First-principles data

an extra B atom in amorphous WN, in one cell, at the most stable site, with nearby atoms W 2.05, W 2.13, W 2.29, W 2.30, W 2.38, W 2.52 Å away, without zero-point energy
functional: DFT (r2SCAN)
remark: not checked against measurements; a most stable site has a host atom moved to another place, and a lower one may have been missed; a learned potential made the glass
solution energy at the most stable site per atom, relative to α-rhombohedral B: -0.35 eV

In-Ga-Zn oxide (amorphous, 3:1:1 metal atomic ratio), O atom (bonded to 1 In, 1 Ga and 1 Zn; 1.82 Å from the defect) at interstitial H (charge +1; as a hydroxyl; nearest metals In at 2.4 Å, Zn at 2.6 Å, In at 2.6 Å, In at 2.9 Å and Ga at 3.0 Å)
functional: DFT (r2SCAN)
remark: not checked against measurements; a learned potential made the glass; without the cell's charged background, about 0.2 eV higher per unit of positive charge; with the core hole its sign may differ
initial-state O 1s core-level shift (CLS) from the mean O binding energy in the defect-free film: -0.10 eV
initial-state O 1s core-level binding energy shift relative to the same atom in the defect-free structure: 0.17 eV

the reaction HCOOH* → HCO* + OH* on Mo(110) precovered with 2.3 (Cp) per nm², 1.75 nm² cell
functional: harmonic transition-state theory on RPBE//rev-vdW-DF2
remark: any barrier to entering the layer is left out
base-10 logarithm of the reaction probability per incident gas molecule at 300 °C, if not blocked by the layer: -3.0

amorphous oxide of In and Ga in the atomic ratio 2:1, O atom (neighbours Ga at 1.93 Å (which has 5 O), In at 2.13 Å (5 O), In at 2.14 Å (5 O); 2.8 Å from the defect) at an O vacancy (charge 0; the missing O was bonded to 2 In and 1 Ga; nearest metals Ga at 1.7 Å, In at 1.9 Å, In at 2.4 Å, In at 3.0 Å and Ga at 3.1 Å), convolved with a 1 eV broadening function, energies calibrated on the observed peak of ZnO
functional: LAK with a full core hole on r2SCAN geometries
remark: such values missed their lab check; a learned potential made the glass
O K-edge absorption onset at a cross section of 0.25 Mb: 531.01 eV
intensity-weighted mean energy of the O K-edge absorption (528–548 eV): 538.64 eV
energy of the 1st of 4 peaks in the oxygen K-edge X-ray absorption spectrum: 533.8 eV
O K-edge NEXAFS peak energy (2nd peak out of 4): 537.5 eV
energy of the 3rd of 4 peaks in the O K-edge XAS spectrum: 540.9 eV
position of the 4th of 4 absorption peaks at the O K edge: 546.9 eV

4H-CSi (P6_3mc), Au in an interstitial position (Au_i), 4H host, defect of charge -1 at the Si site having 4 C atoms between 1.88 and 1.89 Å away
functional: DFT (r2SCAN)
Bader charge of one C atom 2.9 Å from the defect center (higher value of the 2 types at that distance): -2.68 e
Bader charge of one Si atom 3.3 Å from the defect center: 2.77 e
Si QTAIM charge (single atom, 3.6 Å from the defect centre, lower-valued of 2 site types there): 2.68 e
Bader charge of one Si atom 3.6 Å from the defect center (higher value of the 2 types at that distance): 2.75 e
Si Bader charge averaged over 3 atoms located 3.7 Å from the center of the defect: 2.75 e
C Bader charge averaged over 2 atoms located 5.3 Å from the center of the defect: -2.75 e

the first transition state in the aqueous oxidation of the Si-Si bond of SiH(OH)2-SiH3 (a cluster model of silicon) by H2O2 with F⁻, 3 further explicit waters, etchant at 1 mol/L, its parts already together, multistep oxidation; at this point: Si-O forms and H transfer
functional: B3LYP-D4/C-PCM
Si–Si(leaving group) distance: 2.351 angstrom
imag. freq. (abs. value): 42 cm-1
length of the forming Si–O bond: 2.136 angstrom
bond angle between the attacking and departing groups: 87 deg

Al2O3(0001) (α phase, clean surface), W atom (bonded to O and 4 Cl, and to O of the surface) of intact adsorbed WOCl4, coverage = 0.73/nm2
functional: r2SCAN ΔSCF on r2SCAN+rVV10 geometries
remark: its lab check passed, but had no case like this; partly dissociated, with a bond stretched by over 18%; its calibration, in a metal, may not carry over; at best metastable, as a reacted form is lower; a bond of the surface opens; less sure, as electrons probably drifted into a level that the hole pulls down; functionals disagree widely; less sure for a transition metal in a compound
W 4f7/2 core-level binding energy (CLBE, from the surface's pre-adsorption vacuum level, aligned to one measured peak): 41.18 eV

CH3C-precovered Ir(111) (6.2 CH3C per nm²) with adsorbed CH2CCH2, surface cell area 1.61 nm²
functional: optB88-vdW//rev-vdW-DF2
remark: the same calculation in rev-vdW-DF2 missed its lab check on clean surfaces
surface binding energy of the adsorbate, Eb (negative if bound): -1.63 eV

reaction Rh(acac)(cod)* → Rh(CH3C(O)CHC(CH2)O)(cod)* + H* on Rh(111) precovered with 15.9 Zn per nm², 1.57 nm² cell, acac: acetylacetonate, cod: 1,5-cyclooctadiene
functional: harmonic transition-state theory on r2SCAN+rVV10//rev-vdW-DF2
remark: the same calculation in rev-vdW-DF2 missed its lab check on clean surfaces' barriers; the slab's lower magnetic state isn't used; may be too fast, as any rise to the separated fragments isn't counted
log10(k1/s⁻¹), forward step, T = 200 °C: 1.6
log10(k1/s⁻¹), forward step, T = 300 °C: 3.4
log10(k1/s⁻¹), forward step, T = 400 °C: 4.7
log10 γ at 300 °C, γ = reaction probability per gas-surface collision: -5.9

(001)-oriented polar orthorhombic Hf0.5Zr0.5O2 (space group Pca2_1) between short-circuited (110)-oriented molybdenum electrodes, 8 cation planes thick, ordered alloy, bcc Mo strained to fit the film, abrupt single-domain model, polarization relative to cubic fluorite, W replacing the metal in the top electrode's first plane
functional: PBEsol on r2SCAN+rVV10 geometries
remark: not checked against measurements
difference in average electron barrier height of the two interfaces (polarization up minus down): 0.20 eV
Eup − E_down per unit area: -0.20 J m-2

monoclinic (P21/c) Hf0.5Zr0.5O2 with Mg on 3.12% of the cation sites, compensating vacancies on 1.56% of the O sites and uncompensated vacancies on 1.56% of the O sites, stress-free, one quasi-random Zr16Hf15MgO62 cell
functional: DFT (LDA)
remark: not checked against measurements
orientationally averaged static dielectric constant, clamped cell: 18.3
ε∞ (mean): 5.27
smallest principal component of the clamped static dielectric tensor: 15.1
ε2^S (static, ε1^S ≤ ε2^S ≤ ε3^S, principal values): 19.0
largest principal low-frequency dielectric constant, clamped (fixed strain): 20.7

SiO2(0001) (α-quartz, 9.7 geminal SiOH/nm²), etch step (*O)SiF3 + SF4(g) → *OSF3 + SiF4(g) (SF4 breaking the last Si-O back bond; once the site has reacted with 1 HF), 1.44 nm² surface cell
functional: HSE06-D3(BJ)//r2SCAN+rVV10
remark: not checked against measurements; a better way to the gas may need less
E_des of the gaseous product: -0.01 eV

baddeleyite (O2Zr), Fe diffusing interstitially, path: the lowest for long-range travel along one line, charge +3
functional: DFT (PBEsol)
remark: a change of spin could lower the barrier; a rival form or path lies close; the supercell may bias an open shell's anisotropy; not checked against measurements
ΔP_min, lowest principal value of the transition-state elastic dipole tensor less the orientational average of the ground-state one (P > 0 for expansion): 0.3 eV
intermediate principal component of the activation elastic dipole, saddle point minus orientation-averaged ground state (positive if it expands the crystal): 8.0 eV
maximum eigenvalue of the elastic dipole difference P_saddle − ⟨Pgs⟩, with ⟨ ⟩ the average over orientations (positive = expansive): 17.8 eV

(0001) surface of β-Si3N4 with 6.0 NH2 nm⁻² and 6.0 NH nm⁻², etch step (*N)2(*NH)Si(NH2) + HF(g) + H2O(g) → (*N)(*NH)SiF(NH2) + *NH + H2O(g) (HF breaking the Si-N back bond (to *N), with H2O as the proton's relay), 1.50 nm² surface cell
functional: transition-state theory on RPBE//r2SCAN+rVV10
remark: r2SCAN+rVV10 missed its lab check on barriers
log10 of the surface reaction rate constant in s⁻¹ at 25 °C, from the adsorbed state: -29.4
log10 of the surface reaction rate constant in s⁻¹ at 250 °C, from the adsorbed state: -11.3
log10 of the surface reaction rate constant in s⁻¹ at 600 °C, from the adsorbed state: -1.7

gaseous AlBr2, name: aluminium dibromide
functional: binary-encounter-Bethe (BEB) theory on G0W0 levels//ωB97X-D3(BJ)
remark: not checked against measurements
total ionisation cross section σ_ion for 70 eV electrons: 11.7 Å²
total ionisation cross section σ_ion for 100 eV electrons: 10.7 Å²
total ionisation cross section σ_ion for 200 eV electrons: 7.82 Å²
total ionisation cross section σ_ion for 500 eV electrons: 4.29 Å²
total ionisation cross section σ_ion for 1000 eV electrons: 2.53 Å²

ScF3 (bulk) (Pm-3m), etch reaction ScF3(s) + 2 CH3SH(g) → ScF(SCH3)2(g) + 2 HF(g)
functional: HSE06-D3(BJ)//r2SCAN+rVV10
remark: only r2SCAN+rVV10 has a lab check's verdict
overall ΔE per removed atom: 5.39 eV

an extra F atom in amorphous Al60Ti40, mean over cells
functional: DFT (r2SCAN)
remark: not checked against measurements; the chain of hops may not join up in DFT; a learned potential made the glass
zero-point vibrational correction to EP from F2 gas: 0.00 eV
ZPVE correction to the diffusion activation energy: -0.03 eV

CuCl(110), reaction Cu(hfac)* → Cu vacancy + Cu(hfac)(g) at a top Cu atom (originally bonded to 3 Cl), 1.60 nm² surface cell
functional: rev-vdW-DF2//r2SCAN+rVV10
remark: not checked against measurements; the whole slab distorted, so it may not be the real surface
energy required for desorption of the etch product: 1.93 eV

amorphous In-Ga-Zn oxide (In:Ga:Zn = 1:4:1), Ga atom (bonded to 4 O; 3.56 Å from the defect) at an O vacancy (charge +2; the missing O was bonded to 3 Ga; nearest metals Ga at 2.4 Å, Ga at 2.8 Å, Ga at 2.9 Å, Ga at 3.2 Å and Ga at 3.3 Å)
functional: DFT (r2SCAN)
remark: not checked against measurements; a learned potential made the glass; includes a lasting rearrangement of the glass; without the cell's charged background, about 0.2 eV higher per unit of positive charge; with the core hole its sign may differ
initial-state Ga 1s core-level shift (CLS) from the mean Ga binding energy in the defect-free film: 0.72 eV
initial-state Ga 1s core-level binding energy shift relative to the same atom in the defect-free structure: 0.27 eV

hydroxylated monoclinic HfO2 (-111) facet with 2.3 terminal OH and 2.3 μ-OH groups per nm², O atom (in C6H14O3V; bonded to V) of the adsorbed product of the step O-H* + VO(OiPr)3 → O-VO(OiPr)2* + iPrOH, coverage = 0.76/nm2
functional: PBEsol ΔSCF on r2SCAN+rVV10 geometries
remark: its lab check passed, but had no case like this; the product may have lower forms
O 1s core-level binding energy (CLBE, from the surface's pre-adsorption vacuum level, aligned to one measured peak): 535.71 eV
O 1s core-level shift with respect to the substrate line: 0.36 eV

an extra Ar atom in amorphous MoN, mean over cells, without zero-point energy
functional: DFT (r2SCAN)
remark: not checked against measurements; a saddle's energy may be too low, if the glass itself settled; leaves out a cell with no converged saddle; for H in metallic glasses such barriers are mostly above the measured ones; a learned potential made the glass
activation energy for argon permeation per atom, relative to the gas: 7.82 eV

stibnite (S3Sb2), As substituting for Sb (As_Sb), Wyckoff 4c, CN = 5 (S), d_avg = 2.70 Å, μi = μi(elemental phase)
functional: rev-vdW-DF2 with HSE06 band edges
remark: not checked against measurements
formation energy ΔEf with the Fermi level at the center of the bandgap: 0.38 eV
most stable charge state with the Fermi level at midgap: 0.00 e

amorphous SiO2 on amorphous InGaZnO4, O atom (bonded to 1 H at 0.96 Å, 1 Zn at 2.11 Å and 2 In at 2.16 to 2.25 Å; bonded to the added H; 2.1 Å into the amorphous InGaZnO4 from the interface) at a Ga vacancy with added 3 H (charge 0; 3.0 Å into the amorphous InGaZnO4 from the interface) in a stack
functional: hybrid DFT (HSE06)
remark: one small model of the interface; includes a wider rearrangement of the stack; an unsure alignment; atoms move off their sites
ground-state intrinsic atomic orbital (IAO) charge on the oxygen atom: -0.83 e

beta-Ga2O3, Zn–H complex (Zn_Ga–H_i), charge +1, spin 1/2, on the Ga site with 4 O at a mean 1.84 Å, about C1 symmetry, nucleus: Zn with 4 O at 1.84 to 2.04 Å, part of the defect, 2.01 Å from the atom with the most spin
functional: hybrid DFT (HSE06)
CQ(⁶⁷Zn): -37.2 MHz
electric field gradient asymmetry parameter: 0.31
net spin within the atom's Voronoi cell: 0.004 electrons
l = 0 projected spin population in the atom's PAW sphere: -0.003 electrons
p-orbital spin population in the atom's PAW sphere: -0.005 electrons
integrated d spin density inside the atomic PAW sphere: 0.012 electrons

amorphous oxide of In and Zn in the atomic ratio 1:5, O atom (neighbours Zn at 1.96 Å (which has 5 O), Zn at 1.99 Å (4 O), Zn at 2.01 Å (4 O), In at 2.08 Å (4 O); 2.57 Å from the defect) at an O vacancy holding one H (charge -1; as H on metal; the missing O was bonded to 2 In and 1 Zn; nearest metals In at 1.7 Å, Zn at 1.8 Å, In at 2.6 Å, Zn at 2.8 Å and In at 3.0 Å)
functional: r2SCAN ΔSCF
remark: not checked against measurements; a learned potential made the glass; it may ionize in a larger cell; metals trap two of the electrons, and in HSE06 such forms are almost never as stable as charge +1; without the cell's charged background, about 0.2 eV higher per unit of positive charge
core-electron binding energy shift ΔCEBE of O 1s from the O mean in the defect-free film: -0.36 eV

amorphous Al2O3 on bixbyite In2O3(001), In atom (bonded to 4 O at 2.15 to 2.27 Å and 1 In at 2.82 Å; 2.2 Å from the defect's centre; 1.3 Å into the bixbyite In2O3 from the interface) at an O vacancy (charge 0; 0.1 Å into the amorphous Al2O3 from the interface) in a stack
functional: PBEsol ΔSCF on HSE06 geometries
remark: atoms' shifts narrowly missed their lab check; one small model of the interface; includes a wider rearrangement of the stack
core-level In 3d binding-energy shift (relative to the mean line inside the bixbyite In2O3 without the defect): -0.02 eV
initial-state part of the In 3d shift (relative to the mean line inside the bixbyite In2O3 without the defect): 0.44 eV
final-state (screening) part of the In 3d shift (relative to the mean line inside the bixbyite In2O3 without the defect): -0.46 eV

In-Ga-Zn oxide (amorphous, 3:2:1 metal atomic ratio), O atom (bonded to 1 In and 2 Ga; 2.63 Å from the defect) at interstitial H (charge -1; as a hydroxyl; nearest metals Ga at 2.6 Å, Ga at 2.6 Å, In at 2.6 Å, Ga at 2.6 Å and In at 2.7 Å)
functional: DFT (r2SCAN)
remark: such values missed their lab check; a learned potential made the glass; it may ionize in a larger cell; metals trap two of the electrons, and in HSE06 such forms are almost never as stable as charge +1
nuclear quadrupole coupling constant C_Q of ¹⁷O: 5.34 MHz
quadrupolar asymmetry parameter ηQ: 0.69

Al3Ti (I4/mmm), Br diffusing interstitially, in its equilibrium configuration Br kicks out a host Al and occupies its site, at the rate-limiting transition state for 3D diffusion, Br coordinated by 4 Al and 2 Ti, host Al displaced off-lattice
functional: DFT (r2SCAN)
minimum Br-Al distance: 2.29 angstrom
minimum Br-Ti distance: 2.53 angstrom
d(Br–V_Al) with the vacancy at the nearest ideal Al site: 1.35 angstrom
site-to-site distance d for the Br jump: 2.15 angstrom

SiO2 on Si0.75Ge0.25(001) strained to Si, Si dangling bond (backed by two Si and one Ge, a centre of the Pb family) with added SH near the interface, 0.9 Å into the Si0.75Ge0.25 from interface 1
functional: HISS
remark: one site in one model; shallow levels aren't counted; a lower structure may be missing; its depth differs with its charge
defect charge q stable over the whole Si0.75Ge0.25 bandgap: 0.00 e

zinc blende AlN co-doped with 8.33% In and 8.33% Lu on the cation sites, stress-free, Al40In4Lu4N48 SQS supercell, one configuration
functional: DFT (r2SCAN)
remark: not checked against measurements
energy relative to the wurtzite-type (B4) structure: 51.5 meV per formula unit

amorphous oxide of In and Zn in the atomic ratio 1:3, O atom (bonded to 5 Zn; to 4 Zn without the defect; 2.53 Å from the defect) at an O vacancy with one H 2.2 Å away (charge -1; as H on metal; the missing O was bonded to 1 In and 3 Zn; the metals nearest to the vacant site are Zn at 1.6 Å, In at 1.9 Å, Zn at 2.1 Å, Zn at 2.2 Å and Zn at 3.2 Å)
functional: DFT (r2SCAN)
remark: not checked against measurements; a learned potential made the glass; the structure isn't a minimum in HSE06; it may ionize in a larger cell; metals trap two of the electrons, and in HSE06 such forms are almost never as stable as charge +1; without the cell's charged background, about 0.2 eV higher per unit of positive charge; with the core hole its sign may differ
initial-state O 1s core-level shift (CLS) from the mean O binding energy in the defect-free film: 0.39 eV
initial-state O 1s core-level binding energy shift relative to the same atom in the defect-free structure: 0.22 eV

Ru (P63/mmc), solute Mn on the (0001) surface, unreconstructed, with the B step (close-packed, with a triangular microfacet), on the vicinal (01-19) surface with terraces 10.5 Å wide on average, between A and B steps in turn, one Mn per 8.1 Å of step, with Mn in place of a top-layer Ru atom at the step's foot
functional: RPBE on rescaled PBEsol geometries
Mn magnetic moment: 2.6 μ_B